monoclinic HfO2 [P2_1/c, No. 14], W incorporated on the Hf sublattice paired with S incorporated on the O sublattice (WHf–SO), charge 0, spin 1, on the O site with 3 Hf at a mean 2.08 Å, about C1 symmetry, nucleus: Hf with 7 O at 2.04 to 2.26 Å, 3.35 Å from the atom with the most spin by HSE06 (remark: hardly checked against measurements for such a metal; the isotropic part lacks core polarization) => principal ¹⁷⁷Hf hyperfine value (smallest in size) 5.17 MHz, principal ¹⁷⁷Hf hyperfine value (middle in size) 5.57 MHz, principal ¹⁷⁷Hf hyperfine value (largest in size) 6.08 MHz
bare α-quartz SiO2(0001), closed by siloxane bridges, etch step (*O)3SiF + HF(g) → (*O)2SiF2 + *OH (HF breaking the Si-O back bond; once the site has reacted with 1 HF), 1.44 nm² cell by RPBE//r2SCAN+rVV10 (remark: not checked against measurements) => adsorption energy before reaction (negative if bound) -0.05 eV, reaction energy (from the separated reactants to the product) 0.45 eV, reaction energy (from the separated reactants to the product, at the best site found) -0.07 eV